Simulation summary

| Formula | Symmetry | System | Theory | Remark | Energy of formation [eV] |
|---|---|---|---|---|---|
| orthorhombic YNi$_{3}$Zn$_{2}$ | No. 65 | neutral interstitial O, 36-atom supercell, referenced to the pure elements | DFT (LDA) | doubtful: it includes the strain energy of another functional's geometry | -2.66 |
| trigonal IrCoPbO$_{6}$ | No. 149 | neutral Pb interstitial, 27-atom supercell, referenced to the pure elements | DFT (r2SCAN) | - | -0.04 |
| trigonal In$_{2}$GaPSb$_{2}$ | No. 156 | neutral vacant Sb site (next to 3 Ga and 1 In), 24-atom supercell, referenced to the pure elements | DFT (r2SCAN) | - | 2.97 |
| triclinic SrGe$_{2}$O$_{5}$ | No. 2 | neutral interstitial H, 48-atom supercell, referenced to the pure elements | hybrid DFT (HSE06) | doubtful: it includes the strain energy of another functional's geometry | 1.91 |
| Li2TeCl6 | P-31m | neutral Li vacancy, 27-atom cell, from the pure elements | rVV10 | - | 4.40 |
| cubic V$_{6}$MoFe | No. 200 | neutral vacant Mo site, 32-atom supercell, referenced to the pure elements | PET-OMat-S (machine-learned potential) | - | 2.14 |
| hexagonal Nb$_{2}$CN | No. 187 | neutral C-on-N antisite, 32-atom supercell, referenced to the pure elements | SOGGA | doubtful: it includes the strain energy of another functional's geometry | 1.66 |
| trigonal Zr$_{3}$S$_{4}$Te$_{2}$ | No. 156 | neutral vacant Zr site (site 3 of 3), 36-atom supercell, referenced to the pure elements | HSE06+D3(BJ) | doubtful: it includes the strain energy of another functional's geometry | 5.54 |
| cubic ZrNiCu$_{4}$ | No. 216 | neutral Ni-on-Cu antisite, 24-atom supercell, referenced to the pure elements | r2SCAN+rVV10 | - | -0.15 |
| triclinic Ti$_{2}$Ta$_{4}$Nb | No. 2 | neutral Ta-on-Ti antisite, 35-atom supercell, referenced to the pure elements | DFT (r2SCAN) | - | 0.01 |
| Cd6HgS5Se2 | R3m | neutral S vacancy (site 5 of 5), 42-atom cell, from the pure elements | vdW-DF3-opt1 | doubtful: it includes the strain energy of another functional's geometry | 2.87 |
| Sn2Se3 | Cc | neutral H interstitial, 30-atom cell, Se-rich | DFT (LDA) | doubtful: it includes the strain energy of another functional's geometry | 0.35 |
| monoclinic ordered Sn$_{0.5}$Ge$_{0.5}$Se | No. 8 | neutral vacant Se site (site 3 of 8), 48-atom supercell, referenced to the pure elements | DFT (PBEsol) | doubtful: it relaxed to a cell whose proportions differ from the given one's by over 8% | 2.16 |
| monoclinic W$_{3}$VS$_{4}$Se$_{4}$ | No. 8 | neutral S-on-Se antisite (site 4 of 4), 24-atom supercell, referenced to the pure elements | MACE-MPA-0 (machine-learned potential) | doubtful: it includes the strain energy of another functional's geometry | -0.44 |
| monoclinic In$_{6}$Al$_{2}$N$_{5}$P$_{3}$ | No. 8 | neutral N interstitial, 32-atom supercell, referenced to the pure elements | r2SCAN+SOC | doubtful: it includes the strain energy of another functional's geometry | 2.50 |
| trigonal ordered Ba$_{0.5}$Sr$_{0.5}$PdGa | No. 164 | neutral Ba interstitial, 24-atom supercell, referenced to the pure elements | DFT (PBEsol) | - | 1.99 |